Calculated properties

Task: estimate the r2SCAN meta-GGA result for a Zn atom (bonded to 5 O; 2.47 Å from the defect) at interstitial H (charge -1; as a hydroxyl; nearest metals Zn at 2.5 Å, Zn at 2.5 Å, Ga at 2.7 Å, In at 2.9 Å and Ga at 3.0 Å) in InGaZnO4 (amorphous) (remark: such values missed their lab check; a learned potential made the glass; it may ionize in a larger cell; metals trap two of the electrons, and in HSE06 such forms are almost never as stable as charge +1).
Answer: ⁶⁷Zn quadrupole coupling constant (C_Q) -30.5 MHz and η (EFG) 0.48